First-principles data

Bi2Te2Se (space group R-3m, no. 166), free-standing 2D crystal, 1 layer thick / PBE+D4 / cleavage energy E_cl: 0.42 J/m^2
CoCuSi2 (space group Pmc2_1, no. 26), (010) facet, film thickness 5.8 Å / PBE / avg. NN distance r_NN: 2.336 Å / height difference between the highest and lowest nuclei in the film: 4.527 Å / closest atom–atom distance: 2.322 Å
Mo6CoNiB6 (space group C2/m) / PBEsol / density: 8.918 g/cm^3 / avg. NN distance r_NN: 2.080 Å / unit-cell parameter a: 8.379 Å / lattice constant b: 3.154 Å / cell length c: 10.69 Å / β (conventional cell): 90.03 deg
CdGeAs2 (space group Amm2, no. 38), In on the Ge site (InGe) (site 2 of 2), 1/8 substitution / PBE+D3 / N(E) within ~0.4 eV of E_F: 0.296 states/eV per atom